First-principles data

r2SCAN+rVV10//rev-vdW-DF2 gives the reaction SiHCl3* → SiHCl2* + Cl* on Si-terminated MnP-type RhSi(011) (axes b < a < c) precovered with 7.6 Cl per nm² (slab cell with a surface area of 1.58 nm²) (remark: the same calculation in rev-vdW-DF2 missed its lab check on clean surfaces' barriers; the layer rearranges into a higher form than its reference, and a lower one may exist; the clean surface's value is doubtful; it binds differently on the clean surface) a transition-state destabilisation relative to the clean surface, both energies referenced to the gas (positive = less stable) of 2.19 eV.
RPBE//rev-vdW-DF2 gives the reaction Al(CH3)3* → Al(CH3)2* + CH3* on Rh(111) precovered with 1.3 hfac per nm² (1.57 nm² cell, hfac: hexafluoroacetylacetonate) (remark: the clean surface's cell may differ in width) a transition-state destabilisation relative to the clean surface, both energies referenced to the gas (positive = less stable) of 0.15 eV.
rev-vdW-DF2 predicts that the dissociation step *Mo(CH2CHCH2)4 → *Mo(CH2CHCH2)3 + *CH2CHCH2 on O/Mo(110) with 11.4 O atoms per nm² already on the surface (slab cell with a surface area of 1.75 nm²) (remark: this method missed its lab check on clean surfaces' barriers; the layer has a lower arrangement that the search missed; it binds differently on the clean surface) has a transition-state destabilisation relative to the clean surface, both energies referenced to the gas (positive = less stable) of 2.37 eV.
rev-vdW-DF2 predicts that the reaction CH3OH* → CH3O* + H* on Ru(0001) precovered with 1.3 cod per nm² (1.59 nm² cell, cod: 1,5-cyclooctadiene) (remark: this method missed its lab check on clean surfaces' barriers; the clean surface's cell may differ in width) has a transition-state destabilisation relative to the clean surface, both energies referenced to the gas (positive = less stable) of -0.04 eV.